When interstitial H in FeSe2 (space group Pa-3) (in the growth that favours it most) is calculated with r2SCAN with HSE06 band edges, the formation energy with Fermi level at valence band top (charge +1) is 0.32 eV and the formation energy with Fermi level at valence band top (charge 0) is 1.89 eV.

We ran r2SCAN on the (1 1 0) rutile MgF2 surface (space group P4_2/mnm, no. 136) (F-terminated, with Mg2F2 beneath) and found that its surface energy is 0.78 J/m².

When the (1 0 1) Mn3NbP4O16 surface (space group P1, no. 1) (terminated by 2 O, with O beneath, from the bulk band edges) is calculated with r2SCAN+U, the ionization potential is 7.12 eV.

We ran r2SCAN with HSE06 band edges on Si on Al's site in AgAl3As2Se2 (space group P-4m2) (site 1d at 0 0 0.5) (remark: further charges may be stable) and found that its unpaired electrons (charge +1) is 0.00 and its unpaired electrons (charge 0) is 1.

When B on C's site next to P on Si's site in 3C-SiC (space group F-43m) is calculated with HSE06, the binding energy (positive if they attract) (B_C(0) + P_Si(+1) → B_C–P_Si(+1)) is 0.73 eV and the binding energy (positive if they attract) (B_C(-1) + P_Si(+1) → B_C–P_Si(0)) is 1.21 eV.

We ran r2SCAN on the (1 0 1) GaFe6Si surface (space group P4/mmm, no. 123) (terminated by half a plane of Fe, with 2 Fe and GaSi beneath) and found that its work function is 3.88 eV.

When the point defect Mg_Cu in Cu2AgPS4 (space group I-42m, no. 121) is calculated with HSE06, the transition level above valence band (+1/-1) is 1.99 eV and the transition level below conduction band (+1/-1) is 0.55 eV.

We ran r2SCAN with HSE06 band edges on the point defect Cl_O in Sn3O4 (space group P4_2/mbc, no. 135) (site 8g at 0.33 0.83 0.25, in the growth that favours it most) and found that its formation energy with Fermi level at valence band top (charge +1) is 0.22 eV, its formation energy with Fermi level at valence band top (charge 0) is 2.18 eV and its formation energy with Fermi level at valence band top (charge -1) is 3.74 eV.

When the point defect V_Pr in PrNaTe2 (space group Fd-3m, no. 227) is calculated with r2SCAN+rVV10 with HSE06 band edges (remark: further charges may be stable), the zero phonon line (electron capture at charge -2) is 0.79 eV, the relaxation energy (electron capture at charge -2) is 0.35 eV, the mean phonon energy (electron capture at charge -2) is 16 meV, the lower bound on the Huang Rhys factor (electron capture at charge -2) is 22.5, the classical barrier to nonradiative capture (electron capture at charge -2) is 0.14 eV and the emission peak if radiative (electron capture at charge -2) is 0.44 eV.

We ran r2SCAN on the (2 1 0) AlPd2 surface (space group Pnma, no. 62) (PdAl-terminated, with Pd beneath) and found that its tensile surface stress averaged over directions is 1.7 N/m.

When VPS4 (space group P-1, no. 2) is calculated with r2SCAN+rVV10, the energy above hull is 19 meV/atom, the cohesive energy is 4.12 eV/atom and the density is 2.88 g/cm³.

When the point defect V_In in chalcopyrite InCuTe2 is calculated with r2SCAN+rVV10 with HSE06 band edges (remark: further charges may be stable), the unpaired electrons (charge -2) is 1 and the unpaired electrons (charge -3) is 0.00.